* MgZnC2N4 [P2/m]: GGA-PBEsol energy of mixing from MgCN2 and ZnCN2 in the R-3m structure 1.477 meV/atom